r2SCAN with semicore states predicts that an In atom (bonded to 5 O at 2.10 to 2.19 Å) in a-InGaZnO₄ at a low density of 5.24 g/cm³ (quenched structure 8, no defects) (remark: such values missed their lab check, which had only other elements; a learned potential made the glass) has a quadrupole coupling C_Q of ¹¹⁵In of 376 MHz.